Calculated properties

| formula | symmetry | theory | net moment [μB/atom] |
|---|---|---|---|
| Mo$_2$VTe$_4$ | P$\bar{1}$, No. 2 | PBEsol | 0.00 |